DFT results

formula & space group & functional & bulk modulus [GPa] \\
\hline
AuSbTe & C2/m & DFT-r2SCAN & 28 \\
Hf$_{3}$V$_{2}$S$_{10}$ & C2/m & rVV10 & 40 \\
Pd$_{4}$Ni & I4/mmm & DFT-PBEsol & 205 \\
SrEuCa$_{12}$ & R$\bar{3}$ & MACE-MPA-0 (machine-learned potential) & 17 \\
Sc$_{3}$Rh$_{2}$Pt & P4/mmm & DFT-PBEsol & 152 \\
Zn$_{2}$GaPN$_{4}$ & Pmn2$_{1}$ & DFT-r2SCAN & 198 \\
ordered Cd$_{0.5}$Zn$_{0.5}$Te$_{0.75}$S$_{0.25}$ & Cm & Stillinger-Weber (force field) & 55 \\
LuScGe$_{2}$ & Pm & PET-OMat-S (machine-learned potential) & 85 \\
AgCdHgAlTe$_{4}$ & I$\bar{4}$ & DFT (LDA) & 52 \\
Na$_{2}$HgSnSe$_{4}$ & I$\bar{4}$ & DFT-PBEsol & 24 \\
KAg$_{3}$ZrS$_{4}$ & P$\bar{4}$3m & MACE-MPA-0+D3(BJ) (machine-learned potential) & 38 \\
KSeO4 & P-1 & MACE-MPA-0 (machine-learned potential) & 17 \\
RbCo$_{3}$O$_{6}$ & C2/m & DFT-r2SCAN & 74 \\
Ba3Ga2 & C2/c & DFT-PBEsol & 23 \\
Ir$_{3}$Cu$_{4}$Al$_{3}$ & P2/m & PET-OMat-S (machine-learned potential) & 151 \\
CuIrS$_{2}$ & P2$_{1}$/m & DFT-PBEsol & 124 \\
BaPd$_{2}$Al & Pmmn & PET-MAD-S 1.6 (machine-learned potential) & 45 \\
Y$_{2}$PdAg & Fm$\bar{3}$m & DFT-PBEsol & 88 \\
ordered Zr$_{0.5}$Ti$_{1.5}$Mn & P4/mmm & DFT-HSE06 & 144 \\
Au$_{4}$GeO$_{4}$ & P4$_{2}$/n & DFT-PBEsol & 83 \\
La$_{5}$NS$_{4}$ & R$\bar{3}$m & DFT-PBEsol & 96 \\
Ti$_{3}$Nb$_{3}$GeSi$_{2}$ & P$\bar{6}$2m & PET-MAD-S 1.6 (machine-learned potential) & 163 \\
Sr$_{2}$PbSnO & P4/mmm & optPBE-vdW & 47 \\
InCrO2 & R-3m & DFT-PBEsol & 135 \\
Au$_{2}$SeCl$_{2}$ & P$\bar{1}$ & DFT-PBEsol & 17 \\
FrAgSnCl$_{5}$F & P1 & HISS & 10 \\
Ga$_{2}$Sn$_{4}$BiAs & I$\bar{4}$ & DFT-r2SCAN & 46 \\
Cs$_{2}$ScAgF$_{6}$ & Fm$\bar{3}$m & SevenNet-l3i5 (machine-learned potential) & 41 \\
Y$_{2}$NO & R$\bar{3}$m & DFT-PBEsol & 167 \\
Fe$_{5}$Pt$_{4}$Ni$_{7}$ & Pmmm & DFT-PBEsol & 230 \\
ordered Na$_{0.5}$Li$_{0.5}$RaAgAs$_{2}$ & C222 & PET-MAD-S 1.6 (machine-learned potential) & 46 \\
NbV2C2 & R-3m & DFT-PBEsol & 247 \\